[r2SCAN+rVV10] Ga DB backed by three N atoms near the interface of SiO₂ with the polar faces of GaN, 0.7 Å into the GaN from interface 1, the Ga face, (0001), of GaN against SiO2, total charge 0, reaction: Ga• + H2O → Ga-OH + H (remark: one path at one site in one model; the released atom ends up bonded, not free; the end is hardly a minimum; the end differs between HSE06 and r2SCAN; not checked against measurements): ΔE = E_final − E_initial = 1.65 eV
[DFT-r2SCAN] a-InGaZnO₄ (cooling rate 270 K/ps), Zn atom (neighbours O at 1.89, 2.06, 2.17 and 2.19 Å; nearest metal Zn at 2.96 Å; 4.45 Å from the defect) at an O vacancy (charge +1; the missing O was bonded to 3 In and 1 Ga; nearest metals In at 1.5 Å, In at 2.1 Å, In at 2.4 Å, Ga at 2.8 Å and In at 3.6 Å) (remark: not checked against measurements; a learned potential made the glass; the isotropic part lacks core polarization; this form is never the stable one in HSE06): A_iso(⁶⁷Zn) = 19.3 MHz, zinc-67 principal hyperfine parameter A of smallest magnitude = 18.6 MHz, principal ⁶⁷Zn hyperfine coupling constant of intermediate magnitude = 19.0 MHz, largest-magnitude principal component of the zinc-67 hyperfine interaction = 20.2 MHz
[HSE06 (partly with r2SCAN force constants) + T-matrix] diamond cubic Si, Hf substitutional (HfSi), neutral, Hf relaxed off-center (remark: not checked against measurements; from a small supercell, whose images affect the defect strongly): phonon-scattering resonance frequency f_res = 1.4 THz
[r2SCAN+rVV10] amorphous HfO₂ surface with an OH density of 6.7 nm⁻², methoxytrimethylsilane adsorbed, A = 1.19 nm² per cell (remark: not checked against measurements; one patch of a glass that a learned potential made): adsorption energy of the intact molecule, negative when bound = -1.28 eV